attack of HF₂⁻(aq) that breaks the In–O bond of In(OH)₂(H₂O)-OSi(OH)₃ (a cluster representing indium silicate), pathway with the entering group first bound to the metal, at 1 M etchant with 3 more explicit waters
functional: r²SCAN-D4/SMD//B3LYP-D4
remark: this method missed its lab check; the change with temperature is unreliable; the metal has fewer neighbors than in many solids, so may react far more easily than its film; the metal may hold too few waters; ωB97M-V's barriers on metals are below measured ones; forms with a further bridge, which can be much lower, were left out
log10 of the per-bond transition state theory rate in s⁻¹ at 80 °C in 1 M etchant: 7.9

Si-O bond breaking by NH₃(aq) in SiO₂ modeled as a Si(OSiH₃)₃-OH cluster, associative attack at 1 molar etchant, with 3 more water molecules included explicitly
functional: LC-ωPBE-D3(BJ)/SMD//B3LYP-D4
remark: this method missed its lab check; the change with temperature is unreliable
log10 of the per-bond transition state theory rate in s⁻¹ at 80 °C in 1 M etchant: -8.8

the aqueous cleavage of the Si-Ge bond of SiH2(GeH3)-GeH3 (a cluster model of SiGe) by HF2⁻, no further explicit waters, etchant at 1 mol/L, associative path
functional: LC-ωPBE-D3(BJ)/SMD//B3LYP-D4
remark: this method missed its lab check; the change with temperature is unreliable; with so few waters the barrier may be far off; ωB97M-V's barriers for Ge and SiGe are far above those from measured etch rates
log10 of the per-bond transition state theory rate in s⁻¹ at 80 °C in 1 M etchant: -0.8

Si(OH)-CH₂ at a corner of Si₄(CH₂)₆ (other corners bearing H, cluster model of SiC) + OH⁻ in water, Si-C bond cleavage, associative attack at 1 molar etchant, with 3 more water molecules included explicitly
functional: r²SCAN-D4/SMD//B3LYP-D4
remark: this method missed its lab check; the change with temperature is unreliable
log10 of the per-bond transition state theory rate in s⁻¹ at 80 °C in 1 M etchant: -7.3